Calculated properties

ordinary bond between two Si atoms with extra S close to where SiO2 meets the (001) face of silicon (interface model 2), at a depth of 1.9 Å in the Si from interface 1 by HISS (remark: one site in one model; a metastable level in HSE06; the same calculation in HSE06 missed its lab check) → +2/+1 trap level above the silicon valence band edge 0.02 eV
O vacancy near the interface of HfO2/SiO2 on the (001) surface of Si, in a-HfO2, 1.1 Å from interface 2, the first SiO2–HfO2 interface, 3-fold Hf-coordinated site by TASK (remark: one site in one model; one charge is only metastable; not converged with the cell's size; a lower structure may be missing; the same calculation in HSE06 missed its lab check) → +2/+1 trap level above the silicon valence band edge 1.05 eV
N-vacancy center plus extra O in the near-interface region of the Si3N4/Si(001) structure, at a depth of 0.1 Å in the Si from interface 1 by DFT-HSE06 (remark: one site in one model; one charge is only metastable; this method missed its lab check) → 0/-1 trap level above the silicon valence band edge 1.20 eV
interstitial H near the Si4O5N2/Si(001) interface, depth of 4.3 Å in amorphous Si4O5N2 from interface 1, 1 N neighbor(s) in charge state +1, 1 Si neighbor(s) in charge state -1 by HISS (remark: one site in one model; the same calculation in HSE06 missed its lab check) → +1/-1 trap level above the silicon valence band edge 0.83 eV